Simulation summary

| Formula | Space group | Method | Result |
|---|---|---|---|
| SrMgZn2Ga intermetallic | Imm2 | DFT-r2SCAN | unscreened plasma energy of free electrons 5.56 eV; least unscreened plasma energy over polarisations 5.10 eV; lowest plasmon 11.60 eV; plasmonic quality −ε1/ε2 at 633 nm 0.23; sunlight absorbed by an opaque piece 36 %; daylight through a 10 nm film 26 % |
| PdPtAuIn intermetallic | Pmmm | DFT-r2SCAN | electrons per atom (filled shells, In 5s) 1.2; band centre from the Fermi level (filled shells, In 5s) -6.10 eV; electrons per atom (filled shells, In 5p) 2.0; band centre from the Fermi level (filled shells, In 5p) -4.51 eV |
| silver copper chloride (AgCuCl6) | P-1 | r²SCAN+rVV10 | electron density of states mass 9.1 m_e; effective density of conduction states at 300 K 6.9e+20 per cm³; distance to the next conduction band of its spin 0.40 eV; hole mass 3.1 m_e; hole density of states mass 7.9 m_e; effective density of valence states at 300 K 5.6e+20 per cm³ |
| HfNiZn intermetallic | P-62m | DFT-r2SCAN | volume 15.0 Å³ per atom |
| Ni2RuS4 | Imma | DFT-HSE06 | sizes of the largest moments within atomic spheres (Ni) 1.25 μB; sizes of the largest moments within atomic spheres (Ru) 0.87 μB; sizes of the largest moments within atomic spheres (S) 0.14 μB |
| LiP2 | P21/c | DFT-r2SCAN | volume 18.6 Å³ per atom |
| nickel cobalt oxide (NiCo2O6) | Cmce | r²SCAN+U+rVV10 shifted to the HSE06 gap | calculated onset above band gap 0.32 eV; onset of direct absorption at 10 per μm 2.81 eV; direct absorption at 589 nm 0.00 per μm; efficiency of an ideal solar cell 0.5 μm thick by direct absorption 11.7 % |
| Y2HfTaN4 | P2/m | DFT-r2SCAN | elastic constant (C11) 440 GPa; elastic constant (C12) 121 GPa; elastic constant (C13) 143 GPa; elastic constant (C22) 439 GPa; elastic constant (C23) 147 GPa; elastic constant (C33) 438 GPa |